DFT results

Within PBEsol, Cs$_{2}$Ni$_{3}$Se$_{4}$ (space group Fmmm, no. 69) is found to have a G$_{VRH}$ of 9.86 GPa, an E$_{VRH}$ of 25.63 GPa, a Voigt-Reuss-Hill Poisson ratio ν$_{VRH}$ of 0.299, a polycrystalline longitudinal sound velocity of 2.528 km/s and a transverse acoustic velocity v$_{T}$ in polycrystalline form of 1.353 km/s.
Cu$_{7}$Sn (space group Fm-3m, no. 225) was studied in GFN1-xTB (tight binding), where its G$_{VRH}$ equals 32.52 GPa, its E$_{VRH}$ equals 88.00 GPa, its elastic stiffness coefficient c$_{11}$ equals 124.4 GPa, its elastic stiffness coefficient c$_{12}$ equals 87.67 GPa, its elastic stiffness coefficient c$_{44}$ equals 47.65 GPa and its Voigt-Reuss-Hill Poisson ratio ν$_{VRH}$ equals 0.353.